Task: estimate the DD-PBE0 on HSE06 geometries result for interstitial C next to interstitial C in C [Fd-3m] (charge +1, spin 1/2, about C2h symmetry, nucleus: C with 4 C at 1.51 to 1.55 Å, 2.13 Å from the atom with the most spin, mean of 4 alike).
Answer: isotropic ¹³C hyperfine coupling a 31.3 MHz, axial ¹³C hyperfine coupling b (A∥ = a + 2b) 4.11 MHz and net spin on the atom (in its Voronoi cell) 0.030 electrons